Calculated properties

ReGaSi in Fdd2 by r2SCAN -> bulk modulus B0 225 GPa
YPt6Ga4 in P-6m2 by r2SCAN -> calculated band gap 0.00 eV
Zr₅TiMo₁₂O₄₇Se in Cm by HSE06 -> calculated Eg (with SOC) 2.52 eV
PtBr₂F₂ in C2/c by rev-vdW-DF2 -> ΔHf -0.82 eV per atom
Sc₃NbP₄(100) surface in Pm3̄m, slab: large by RPBE -> RPBE adsorption energy of O -0.32 eV
LuMo(PO₄)₃ in P2₁/c by r2SCAN -> shear modulus μ 39 GPa, Young's modulus E 93 GPa
ZnIr2S4 in C2/m, interstitial H by the study of a defect (r2SCAN, against HSE06's band edges) -> formation energy of interstitial H⁺ with the Fermi level at the valence band maximum 0.52 eV, defect formation enthalpy at mid-gap EF under the growth conditions most favourable to the defect 1.14 eV
MnPO4 in C2/c by r2SCAN+U -> net magnetization 0.67 μ_B/atom
CaGe(BO₃)₂(011̄8) surface in R3̄c by the study of adsorption in HSE06+D4 (starting from r2SCAN's structures) -> E_ads of H₂O (HSE06+D4) -0.98 eV
olivine-type Mg₂SiSe₄, lithium atom occupying a magnesium lattice site by the study of a defect (r2SCAN+rVV10, against HSE06's band edges, with one trapped carrier's self-interaction removed) -> defect formation enthalpy at mid-gap EF under the growth conditions most favourable to the defect -0.29 eV
LiNb₆O₁₂ in C2/c by r2SCANh (remark: the magnetic order is undecided) -> highest magnetic moment on any atom 0.16 μ_B, saturation magnetization 0.00 T, magnetic energy difference ΔE = E_other − EFM (lowest-energy other order) -14 meV per magnetic atom
CsPt₂Ge in P6₃/mmc by r2SCAN -> shear modulus μ 12 GPa, Young's modulus E 34 GPa
SrNd₂Ga₂O₇ in Cc by r2SCAN -> shear modulus μ 78 GPa
Hf₂BN in R3̄m by r2SCAN -> calculated band gap 0.00 eV
YbSiN2 in I-42d by HSE06 -> calculated band gap 3.10 eV
gallium(III) telluride (Ga₂Te₃) in Imm2 by r2SCAN -> net magnetization 0.00 μ_B/atom
NaLiLa₆Co₄Zn₂B₄ in P4mm by r2SCAN+rVV10 -> atomic volume 20.7 A^3/atom
Be₂SiS₂Cl₄ in Ibam by r2SCAN -> shear modulus μ 5 GPa, Young's modulus E 14 GPa
PbLa₂O₅ in Pnma by a learned potential, on a structure that the potential relaxed and DFT didn't -> mean atomic volume of the structure optimised with a machine-learned potential and not with DFT 15.69 A^3/atom, MLIP formation energy (MLIP-relaxed structure, no DFT relaxation) -2.728 eV per atom, machine-learned force field energy above the hull of competing phases (MLFF-optimised geometry, not optimised by DFT) 67 meV per atom
thallium gallium telluride (TlGaTe₂) in I4/mcm, (321) slab by r2SCAN+rVV10 -> E_surf 0.36 J/m²
V₁₇S₃₂ in C2/m by PBEsol -> ΔHf -0.97 eV per atom
Pb₂MgZn₇Sn₂O₈(001) surface in P1 by r2SCAN (remark: on the ZnO side of (001), O next to Zn, H to O) -> DFT-r2SCAN reaction barrier for H₂O dissociation from the adsorbed molecular precursor 0.30 eV, DFT-r2SCAN energy of side-by-side H₂O dissociation products -1.17 eV
SrAl₂ThO₆ in P4/nbm by DD-RSH-CAM with spin-orbit coupling -> calculated band gap 7.29 eV
NaCaLa4Pt6As6 in C2, neutral La vacancy by r2SCAN -> vacancy-induced change in total magnetic moment 0.00 μ_B